Computed values

[rVV10] C8H6I4 (space group P-1): bulk elastic modulus = 14 GPa
[hybrid DFT (HSE06)] trigonal Cd2SeTe (space group P3m1), +3% biaxial strain in the (11-20) plane, other dimensions held: computed minimum vertical band gap = 0.810 eV, energy relative to the unstrained structure = 15.60 meV per atom, average in-plane normal stress (+ tensile, − compressive) = 2.659 GPa
[DFT (PBEsol)] hexagonal Sc3IrCuNiAl3 (space group P-62m): computed energy band gap = 0.00 eV
[r2SCAN+SOC] monoclinic Ca2Al3Ga5 (space group P2): ΔHf = -0.35 eV/atom